Simulation summary

Crystal, Space group, Functional, Total magnetic moment per atom [Bohr magnetons per atom]
GaLa3O6, "R-3, No. 148", hybrid DFT (HSE06), 0.00